Computed values

formula  case  theory  remark  result
gas-phase formation of SiHCl₃ and SiH₃SiH₂Cl from SiCl₄ and Si₂H₆ via ligand exchange  -  transition-state theory with Eckart tunneling on r2SCAN-D4//ωB97X-D3(BJ)  not checked against measurements  log10 rate constant (cm3 molecule-1 s-1, 100 °C, high-P limit) -38.0; log10 rate constant (cm3 molecule-1 s-1, 200 °C, high-P limit) -32.9; log10 rate constant (cm3 molecule-1 s-1, 300 °C, high-P limit) -29.6; log10 rate constant (cm3 molecule-1 s-1, 400 °C, high-P limit) -27.2
(101) surface of α-cristobalite SiO₂ with a single-silanol density of 4.9 nm⁻²  C atom (in C7H11Ru; bonded to H, 2 C and Ru) of the adsorbed product of the step O-H* + Ru(EtCp)(dmpd) → O-Ru(dmpd)* + EtCpH (dmpd = 2,4-dimethylpentadienyl), coverage = 0.61/nm2  HSE06 ΔSCF on r2SCAN+rVV10 geometries  not checked against measurements; the product may have lower forms  core-level C 1s binding-energy shift (relative to C bonded to H, 2 C and Ru in gaseous Ru(EtCp)(dmpd), 1.42, 1.43 and 2.20 Å from its heavy neighbours) 0.88 eV
the gas-phase dissociative electron attachment e⁻ + BCpCl2 → BCl2⁻ + Cp  -  r2SCAN-D4//ωB97X-D3(BJ)  not checked against measurements  thermochemical threshold Eth(0 K) 2.22 eV
amorphous Ga-Zn-O with Ga:Zn = 1:1  O atom (bonded to 1 Ga and 3 Zn; 3.63 Å from the defect) at interstitial H (charge -1; as a hydroxyl; nearest metals Ga at 2.3 Å, Zn at 2.5 Å, Zn at 2.8 Å, Zn at 2.9 Å and Zn at 3.0 Å)  HSE06 on r2SCAN geometries  such values missed their lab check; a learned potential made the glass; metals trap two of the electrons, and in HSE06 such forms are almost never as stable as charge +1; includes a lasting rearrangement of the glass  ¹⁷O quadrupolar coupling constant C_Q -1.50 MHz